First-principles data

We ran r2SCAN on Ca4Rh8P7 [P2_1/m, #11] and found that its Rh 4d PDOS per atom integrated over occupied states is 8.4, its centre of gravity of the occupied Rh 4d states with respect to the Fermi energy is -3.33 eV, its P 3p PDOS per atom integrated over occupied states is 3.7 and its centre of gravity of the occupied P 3p states with respect to the Fermi energy is -4.53 eV.
We ran r²SCAN+U on AcCrGeO6 [P-31c, #163] and found that its electron effective mass for density of states calculations is 4.8 m₀, its effective density of states in the conduction band at 300 K is 2.6e+20 cm^-3, its energy offset of the next same-spin conduction band is 0.00 eV, its separation between the spin-up and spin-down conduction band minima is 1.10 eV, its effective mass (holes) is 4.9 m₀ and its hole density-of-states effective mass is 6.3 m₀.
We ran r2SCAN on CaPd2Al2 [I4/mmm] and found that its ratio of absorption cross-section to particle volume for a small sphere suspended in water at wavelengths of 400 to 700 nm is 39 μm²/μm³ and its ratio of absorption cross-section to particle volume for a small sphere suspended in water at wavelengths of 700 to 1350 nm is 2.9 μm²/μm³.
When AuIrTe4 [P2/m, #10] is calculated with r²SCAN+rVV10, the Re εr at 633 nm wavelength is 11 and the ε″(633 nm) is 24.
When K3Li2RuF9 [P-3m1] is calculated with r2SCAN, the average ruthenium spin moment with its induced spin polarisation included is 2 μB.
We ran r²SCAN+U on Fe2GaO2(BO3) [Pbam, #55] and found that its E_f is -2.04 eV per atom.
When Ag3Bi3ZrSe8 [R-3m, #166] is calculated with r²SCAN+rVV10, the V/N is 25.5 A^3/atom.
We ran r2SCAN on Sr2CaCu9 [R-3m, #166] and found that its Re εr at 633 nm wavelength is -9.0 and its ε″(633 nm) is 9.0.
When Au6Zn [R-3m] is calculated with r2SCAN, the total DOS at the Fermi energy calculated with SOC is 0.29 per eV per atom.
When ZnCrO(AsO4) [Pnma, #62] is calculated with r²SCAN+U, the E_f is -1.78 eV per atom.
When K2Y2TiS6 [C2/m, #12] is calculated with r²SCAN+rVV10, the conduction-band effective mass is 2.20 m₀.
When Li2CoI4 [I-42m, #121] is calculated with r²SCAN+U+rVV10, the absolute local spin moment on Co including SOC is 2.60 μB.
We ran r²SCAN+rVV10 on Ba2AlBiAs [P2_1/m, #11] and found that its ωp is 2.61 eV, its square root of the mean-square Fermi velocity is 5.01 ×10⁵ m/s, its interconnect figure of merit ρλ is 38.8 ×10⁻¹⁶ Ω m², its lowest plasma frequency ωp is 0.83 eV, its maximum plasma frequency is 4.27 eV and its ρ0λ along the best axis is 15.0 ×10⁻¹⁶ Ω m².
We ran r2SCAN on Y2TiGaN [P4/mmm, #123] and found that its 450 nm reflectance is 49 %, its 550 nm reflectance is 50 %, its 633 nm reflectance is 52 % and its 650 nm reflectance is 53 %.
We ran r²SCAN+rVV10 on C7H8BrCuNO [P-1] and found that its C44 is 8.8 GPa, its C55 is 4.5 GPa, its C66 is 3.7 GPa, its C14 is 0.9 GPa, its C15 is -0.6 GPa and its C16 is 0.6 GPa.
We ran r2SCAN on orthorhombic NbO(PO4) [Pnma] and found that its hole effective mass along b is 1.1 m₀, its c-axis hole mass mh,c is 5.8 m₀ and its effective hole mass parallel to a is 16 m₀.